formula, case, theory, remark, result
TMS-functionalized α-cristobalite SiO₂(101) with 2.4 O-TMS and 2.4 OH per nm², "Al atom (bonded to 3 C, and to O of the surface) of intact adsorbed AlMe3, coverage 0.61 per nm²", r²SCAN ΔSCF on r²SCAN+rVV10 geometries, not checked against measurements; one of several forms of this termination, Al 2p3/2 XPS binding energy relative to that of Al with 3 C neighbours in trimethylaluminium vapour -2.10 eV; initial-state part of the Al 2p3/2 shift (relative to Al bonded to 3 C in gaseous AlMe3) -1.04 eV; final-state (screening) part of the Al 2p3/2 shift (relative to Al bonded to 3 C in gaseous AlMe3) -1.06 eV
InGaZnO₄ with an amorphous structure, "Zn atom (bonded to 4 O; 3.13 Å from the defect) at an O vacancy (charge +2; the missing O was bonded to 2 Ga and 1 Zn; nearest metals Ga at 1.6 Å, Zn at 1.9 Å, Zn at 2.5 Å, Ga at 2.8 Å and Zn at 3.1 Å)", LAK on r²SCAN geometries, such values missed their lab check; a learned potential made the glass; includes a lasting rearrangement of the glass, ⁶⁷Zn quadrupole coupling C_Q (eQV_zz/h) -9.1 MHz
OH-terminated amorphous HfO₂ (6.7 OH nm⁻²), "reaction O-H* + Hf(OtBu)4 → O-Hf(OtBu)3* + tBuOH (Hf(OtBu)4 = tetrakis(tert-butoxo)hafnium) at a full inhibitor layer of acetylacetone (enol) (bound by Hacac + OH* → C5H7O2* + H2O; 3.3 per nm²), 1.19 nm² cell, gas at 10 Pa", transition-state theory on optB88-vdW//r²SCAN+rVV10, "not checked against measurements; crowded by its periodic images; from a constrained structure, not a true saddle; one patch of a glass that a learned potential made; with estimated vibrations", log10 of the rate constant from the adsorbed state in s⁻¹ at 250 °C -33.2
bare Ru(0001), "bis(diethylamino)silane adsorbed, 1.57 nm² cell", optB88-vdW//r²SCAN+rVV10, not checked against measurements, "molecular adsorption energy, E(surface + molecule) − E(surface) − E(molecule) -1.36 eV"
bare hexagonal La2O3(0001), "reaction La(OCH3)* + CH3OH(g) → La(OCH3)2* + H* (on O) at a top La atom (originally bonded to 6 O), 1.20 nm² cell", r²SCAN+rVV10, not checked against measurements, ligand uptake energy (negative = exothermic) -1.41 eV
clean molybdenum (110) surface, "inhibitor layer of methanesulfonic acid (bound by MeSO3H → CH3SO3* + ½ H2), 1.54 nm² cell", rev-vdW-DF2//r²SCAN+rVV10, r2SCAN+rVV10 missed its lab check on layers' densities and losses, incremental reaction energy per molecule from 3.9 to 4.6 molecules per nm² -2.18 eV; incremental reaction energy per molecule from 4.6 to 5.2 molecules per nm² -1.79 eV; incremental reaction energy per molecule from 5.2 to 5.9 molecules per nm² -1.20 eV; incremental reaction energy per molecule from 5.9 to 6.5 molecules per nm² 1.36 eV
amorphous indium gallium zinc oxide with an atomic ratio of In:Ga:Zn = 1:3:2, "In atom (bonded to 5 O; to 6 O without the defect; 2.47 Å from the defect) at an O vacancy (charge 0; the missing O was bonded to 1 In, 1 Ga and 1 Zn; nearest metals Zn at 1.5 Å, Ga at 1.6 Å, In at 2.5 Å, Ga at 3.1 Å and Ga at 3.1 Å)", LAK on r²SCAN geometries, "such values missed their lab check, which had only other elements; a learned potential made the glass", C_Q(¹¹⁵In) -178 MHz
diamond cubic silicon, "hafnium on a lattice site, neutral, Hf relaxed off the site, 1e20 defects/cm³", r²SCAN + T-matrix and Boltzmann transport, this method missed its lab check, kL (T = 200 K) 52.8 W/mK; kL (T = 400 K) 35.3 W/mK; kL (T = 600 K) 27.6 W/mK